Formula & System & Functional & Remark & Minimum Cl-Mo distance [Å] & Bader charge on the chlorine solute [e] & Dilation normal to the GB plane relative to the clean GB [Å] \\
\hline
bcc Mo Σ17(530)/[001] symmetric tilt GB with Cl solute atoms & replacing Mo, 3.46 solute atoms per nm² & DFT (r2SCAN) & the solute changed the boundary's structure & 2.44 & -0.82 & 0.10 \\